Computed values

Q: What does rev-vdW-DF2//r²SCAN+rVV10 give for the reaction N(surface) + 3/2 F2(g) → 3 F(surface) + 1/2 N2(g) on (10$\bar{1}$0)-oriented β-phase Si$_3$N$_4$ with 3 F in place of each of 2.3 N atoms per nm² of its originally bare surface (1.32 nm² cell) (remark: not checked against measurements; a rebuilt layer, which a real surface needn't reach)?
A: The average ΔE of reaction over the coverage range from zero to the present coverage is -14.25 eV.